DFT (PBEsol) gives UCu2P2 (11-20) in P-3m1, No. 164 (3.8 Å film) (remark: doubtful) a density of states within about 0.2 eV of the Fermi level of 1.367 states/eV per atom and a largest spin moment on one atom of 1.849 μB. DFT-LDA predicts that InAsF6 (11-20) in R-3, No. 148 (15.2 Å film) has a calculated smallest direct gap of 3.700 eV. DFT (PBEsol) predicts that Y6MnSn2 (10-10) in P-62m, No. 189 (7.0 Å film) has a density of states within about 0.2 eV of the Fermi level of 0.871 states/eV per atom, a spin polarisation near the Fermi level of -10.21 % and a largest spin moment on one atom of 2.445 μB. r2SCAN+D3(BJ)+SOC gives W7Mo in R-3m, No. 166 a density of states within about 0.4 eV of the Fermi level of 0.468 states/eV per atom. hybrid DFT (HSE06) gives Rb2PoCl6 (101) in I4/m, No. 87 (11.9 Å film) a calculated smallest direct gap of 4.500 eV. SCAN+rVV10 gives YBiNb2O8 in I-4, No. 82 (remark: doubtful: it includes the strain energy of another functional's geometry) an energy of formation of -2.96 eV/atom. DFT (r2SCAN) predicts that Na6CdGe2 in C2/m, No. 12 has a density of states within about 0.2 eV of the Fermi level of 0.068 states/eV per atom. DFT (r2SCAN) predicts that Cd substituting for Al (next to 2 As and 2 Sb) in GaAl3As3Sb in Amm2, No. 38 (1 in 12) (remark: doubtful) has a substitution energy of 1.27 eV. DFT (PBEsol) predicts that Ba3ScBi2O9 in P-3m1, No. 164 has a density of states within about 0.4 eV of the Fermi level of 0.105 states/eV per atom. DFT (r2SCAN) predicts that Sn substituting for In (site 2 of 4) in In4Ga2AsSb5 in P3m1, No. 156 (1 in 12) has a lattice constant a of 4.489 Å, a lattice constant c of 22.12 Å, a mean distance from the doped site to its 4 nearest neighbours of 2.839 Å and a change in volume per atom of 0.506 %. LDA+SOC predicts that ScRh2Pt in P4/mmm, No. 123 (remark: doubtful: it includes the strain energy of another functional's geometry) has an energy of formation of -0.77 eV/atom. DFT-LDA gives Ba2Mg4GaSn3 in P-4m2, No. 115 a density of states within about 0.4 eV of the Fermi level of 0.364 states/eV per atom.